{"compound": "CuPt-ordered InAlP2", "space_group": "R3m", "system": "+2% uniaxial strain along [0001], other dimensions held", "observed": "Al0.5In0.5P (alloy, F-43m): smallest direct gap 2.61 eV (film, 6e+17 carriers per cm³, p-type cladding layer in laser structure, photoreflectance)", "method": "HSE06", "computed band gap [eV]": 1.99}
{"compound": "tetragonal IrAgCu6", "space_group": "P4/mmm", "method": "HSE06", "computed band gap [eV]": 0.00}
{"compound": "rhombohedral TaBSe", "space_group": "R-3m", "method": "HSE06+D3(BJ)", "computed band gap [eV]": 0.00}
{"compound": "tetragonal AgLaRu2Ge2", "space_group": "P4mm", "method": "HSE06", "computed band gap [eV]": 0.00}
{"compound": "monoclinic Al3GaS4Se2", "space_group": "Cm", "system": "using the Al3InS4Se2 cell parameters", "method": "HSE06", "computed band gap [eV]": 3.14}
{"compound": "orthorhombic BaAu2P4", "space_group": "Fddd", "system": "+2% (010) biaxial strain, out-of-plane dimension fixed", "method": "HSE06", "computed band gap [eV]": 0.63}
{"compound": "Mn2FeGe3", "space_group": "Cmmm", "method": "HSE12", "computed band gap [eV]": 0.00}
{"compound": "KNaMgZnP2", "space_group": "Pmm2", "method": "HSE06", "computed band gap [eV]": 1.67}
{"compound": "monoclinic CsKH2S2", "space_group": "Pm", "system": "biaxial ε_∥ = -1%, (100) plane", "method": "AM05", "computed band gap [eV]": 3.08}
{"compound": "orthorhombic InGa3PBi3", "space_group": "Pmm2", "system": "using the InGa3PSb3 cell parameters", "method": "SCAN", "computed band gap [eV]": 0.00}
{"compound": "cubic Ni3Ag", "space_group": "Pm-3m", "system": "using the Ni3In cell parameters", "method": "HSE06", "computed band gap [eV]": 0.00}
{"compound": "rutile SnO2", "space_group": "P42/mnm", "system": "-0.8% uniaxial strain along [110]", "observed": "unstrained SnO2 (P42/mnm): band gap 3.6 eV (bulk)", "method": "HSE06", "computed band gap [eV]": 2.97}
{"compound": "tetragonal LiZn2GaS4", "space_group": "I-42m", "method": "HSE06", "computed band gap [eV]": 3.74}
{"compound": "In2GaAlP4", "space_group": "P3m1", "system": "at 6 GPa", "observed": "Al0.25Ga0.25In0.5P (alloy, F-43m) at ambient pressure: band gap 2.25 eV (disordered alloy, at direct-indirect crossover composition)", "method": "DD-r²SCANH", "computed band gap [eV]": 1.92}
{"compound": "Ti4GaC2As", "space_group": "P-6m2", "method": "r2SCAN", "computed band gap [eV]": 0.00}
{"compound": "TiNbWCu", "space_group": "Pmmm", "method": "AM05", "computed band gap [eV]": 0.00}
{"compound": "trigonal In2GaN3", "space_group": "P-3m1", "method": "optB88-vdW", "computed band gap [eV]": 0.38}
{"compound": "MgInAlO4", "space_group": "R3m", "system": "+1% uniaxial strain along [0001]", "method": "r²SCAN50", "computed band gap [eV]": 7.68}
{"compound": "monoclinic BaSnHgO2Cl2", "space_group": "Cm", "method": "DD-r²SCANH", "computed band gap [eV]": 4.23}
{"compound": "orthorhombic CaCuIn2", "space_group": "Cmcm", "method": "r2SCAN", "computed band gap [eV]": 0.00}
{"compound": "monoclinic SbS2", "space_group": "C2/m", "system": "biaxial ε_∥ = -0.5%, (001) plane", "method": "r²SCAN+D3(BJ)", "computed band gap [eV]": 0.91}
{"compound": "rutile (TiO2)", "observed": "band gap 3.0 eV (rutile, bulk)", "method": "LC-ωPBE", "computed band gap [eV]": 8.77}
{"compound": "cubic MgInGa4S8", "space_group": "F-43m", "system": "-2% axial strain in the [111] direction", "method": "r2SCAN", "computed band gap [eV]": 0.00}
{"compound": "CdMg4S4Se", "space_group": "I-4m2", "method": "DD-r²SCANH", "computed band gap [eV]": 4.57}